According to r2SCAN, rock salt CV has a phonon-limited resistivity at 300 K along the most conductive direction (r2SCAN, with any spin-orbit correction) of 34.71 uOhm cm.
According to r2SCAN, Sc2TiN3 in P-3m1 has a phonon-limited resistivity at 300 K along the most conductive direction (r2SCAN, with any spin-orbit correction) of 18.54 uOhm cm.
At the r2SCAN level, Er2LaSi4 in Immm, No. 71 shows a phonon-limited resistivity at 300 K along the most conductive direction (r2SCAN, with any spin-orbit correction) of 18.14 uOhm cm.
At the r2SCAN level, Pd3S2 in R32, No. 155 shows a phonon-limited resistivity at 300 K along the most conductive direction (r2SCAN, with any spin-orbit correction) of 31.87 uOhm cm.